Calculated properties

HSE06 hybrid DFT run on rhombohedral Mg4PdAg2 (R-3m, rhombohedral) finished: formation energy = -0.3 eV/atom
HSE06 hybrid DFT run on rhombohedral Cs3InF4 (R3m, rhombohedral) finished: theoretical VBM–CBM gap = 4.1 eV
DFT (PBEsol) run on AuCuBr6 (R-3) finished: mean atomic volume = 26 A^3/atom
DFT (PBEsol) run on rhombohedral RhAgF6 (R-3, rhombohedral) finished: formation energy = -1.3 eV/atom
SevenNet-l3i5 (machine-learned potential) run on tetragonal Ti4CoCu8Al3 (P4/mmm, tetragonal), pressure: 8 GPa finished: mean atomic volume = 13 A^3/atom
HSE06 hybrid DFT run on orthorhombic trinickel aluminide (Ni3Al) (Cmmm, orthorhombic) finished: formation energy = -0.3 eV/atom [measured: Ni3Al (Pm-3m): formation enthalpy -150.8 kJ/mol (298 K)]
EAM (force field) run on tetragonal Co2Pd2Cu (I4mm, tetragonal) finished: Hill-averaged shear modulus GH = 53.35 GPa, isotropic Young's modulus in the Voigt–Reuss–Hill (VRH) scheme = 144.4 GPa, elastic tensor component C11 = 250.6 GPa, elastic tensor component C12 = 99.02 GPa, elastic tensor component C13 = 146.1 GPa, elastic tensor component C33 = 190.6 GPa
r2SCAN meta-GGA run on trigonal KNaPH (P3m1, trigonal), uniaxial [11-20] strain of +1.5% finished: mean atomic volume = 23 A^3/atom